* hexagonal ScHf₂B₆ (P6/mmm): HSE06 density of electronic states g(E) within roughly 0.2 eV on either side of the Fermi level 0.123 states/eV per atom
* Cr2AlB (P63/mmc), +1.6% uniaxial strain along [11-20], other dimensions held: HSE06 density of electronic states g(E) within roughly 0.2 eV on either side of the Fermi level 0.187 states/eV per atom, strain energy per atom 1.765 meV/atom, uniaxial stress (tension positive) 3.687 GPa
* hexagonal LaPtZn (P6̄m2): LDA density of electronic states g(E) within roughly 0.2 eV on either side of the Fermi level 0.622 states/eV per atom, avg. Fermi velocity v_F 4.793 10⁵ m/s
* orthorhombic HfNbCN (Pmma): LDA (VWN)+SOC density of electronic states g(E) within roughly 0.2 eV on either side of the Fermi level 0.312 states/eV per atom